Computed values

amorphous SiO2 with a surface OH density of 4.1 nm⁻², etch step (*O)3SiF + H2O(g) + H2O(g) → (*O)2SiF(OH) + *OH + H2O(g) (H2O breaking the Si-O back bond, with a second H2O as the proton's relay), Si site with initial bond lengths Si-F 1.58 Å and Si-O 1.60, 1.61, 1.63 Å, breaking the 1.61 Å bond, 1.45 nm² cell by HSE06-D3(BJ)//r2SCAN+rVV10 with a ωB97M-V cluster correction (remark: not checked against measurements; one patch of a glass that a learned potential made; one site of one small amorphous model; the reference surface relaxed to a lower form; the surface is metastable, as it has a lower form) => co-adsorption energy of both molecules before reaction (negative if bound) -1.13 eV
Si(100)-(2×1), with one H on each dimer atom, etch step (*Ge)2(*SiH)SiF + HF(g) + H2O(g) → (*Ge)(*SiH)SiF2 + *GeH + H2O(g) (HF breaking the Si-Ge back bond, with H2O as the proton's relay; Ge in place of two of the site's Si neighbours), 1.18 nm² cell by ωB97M-V//r2SCAN+rVV10 (remark: not checked against measurements) => co-adsorption energy of both molecules before reaction (negative if bound) -0.85 eV, reaction energy (from the separated reactants to the separated products) -0.73 eV, reaction energy (from the separated reactants to the adsorbed products, before desorption) -1.10 eV, desorption energy of the gaseous product 0.37 eV